compound & system & theory & remark & result \\
\hline
the transition state of the gas-phase ligand exchange Ir(acac)(CO)2 + AlH(CH3)2 → IrH(CO)2 + Al(acac)(CH3)2 & singlet path, step 2 of 2; acac: acetylacetonate & ωB97X-D3(BJ) & - & absolute value of the imaginary frequency 76 cm⁻¹; Ir–Al distance for the extra bond between the two reactants 2.61 Å; Ir–Al Mayer BO (additional inter-reactant bond) 0.41; net Hirshfeld charge on the first reactant moiety 0.09 e \\
bare InAs film surface, (110) orientation & reaction ZnEt2 → ZnEt* + Et* (dissociative adsorption), periodic surface cell, 1.57 nm² & r²SCAN+rVV10 & - & ΔZPE‡ (transition state minus adsorbed state) 0.00 eV; zero-point vibrational energy (ZPVE) correction to the TS energy, relative to the separated reactants -0.02 eV; ZPE correction to the adsorption energy of the unreacted adsorbed state -0.01 eV; ZPE(product) − ZPE(separated reactants) 0.01 eV \\
bare (110) surface of rutile TiO$_{2}$ & ligand transfer O* + PCl3 → O-PCl2* + Cl*, which hands Cl to a top Ti atom (originally bonded to 5 O), 1.15 nm^2 surface supercell & rev-vdW-DF2//r²SCAN+rVV10 & not checked against measurements; a higher saddle may lie on the way; a lower path may exist; a spin crossing wasn't calculated; its electronic state is in doubt; other bonds change too; sensitive to the slab's thickness; the saddle covers only a later part of the step; the saddle covers only part of the step & reverse reaction barrier 0.51 eV \\
gas-phase ligand exchange Mo((CH3)3CN)2Cl2 + AlH3 → MoH((CH3)3CN)2Cl + AlH2Cl & - & transition-state theory with Eckart tunneling on ωB97M-V//ωB97X-D3(BJ) & not checked against measurements; in ωB97M-V at 300 °C it's limited by collisions, so only an upper bound; overstated, as the saddle lies below the reactants; the pair may be trapped as a complex & log10 k$_{HPL}$ at 100 °C (k in cm³/molecule/s) -9.4; log10 k$_{HPL}$ at 200 °C (k in cm³/molecule/s) -9.3; log10 k$_{HPL}$ at 300 °C (k in cm³/molecule/s) -9.3; log10 k$_{HPL}$ at 400 °C (k in cm³/molecule/s) -9.2 \\